First-principles data

## c-silicon, Nb on a lattice site (Nb_Si), charge state +1, Nb relaxed off-center
r²SCAN results
distance r(Nb–Si) to the 3 nearest Si atoms adjacent to Nb or to its site before relaxation: 2.46 Å
k_stretch(Nb–Si) for the 3 nearest Si neighbouring Nb or its starting site: 10.0 eV/Å²
d(Nb–Si) for the 4th closest Si atom among the neighbours of Nb and of its initial site: 2.78 Å
Nb–Si bond-stretching force constant (4th closest Si atom among the neighbours of Nb and of its original site): 2.8 eV/Å²
length of the 5th to 7th shortest Nb···Si contacts among Si atoms neighboring Nb or its site before relaxation: 3.12 Å
stretching constant k(Nb–Si) for the 5th–7th nearest Si among atoms neighboring Nb or its starting site: 0.5 eV/Å²